Computed values

Compound  Space group  Case  Functional  Remark  Electron affinity [eV]  lab value
monoclinic HfSnS4 (hafnium tin sulfide)  P2/m  two-dimensional crystal, 2-layer slab  DFT-LDA  -  6.59  -
alpha-rubidium tetrafluoroaluminate  P4/mbm  (100) face, 10.4 Å thick  r2SCAN meta-GGA  -  0.94  -
1T-SnSSe  -  two-dimensional crystal, 3-layer slab  r2SCAN+D3(BJ)  doubtful  5.07  -
orthorhombic ordered TaAs0.5P0.5  Imm2  (010) face, 3.4 Å thick  DFT-LDA  -  5.04  -
trigonal ZrV2O6H2  P-3m1  two-dimensional crystal, number of layers: 1  DFT (PBEsol)  -  5.08  -
trigonal lithium metaniobate  -  (11-20) face, 10.3 Å thick  HSE06@PBE  -  3.09  LiNbO3 (R3c): electron affinity = 1.5 eV
Al2NP  P3m1  (11-20) surface, 6.9 Å film  DFT (PBEsol)  -  3.81  -
monoclinic SnGe4Se2Te3  Cm  (010) face, 6.2 Å thick  DFT (PBEsol)  -  4.31  -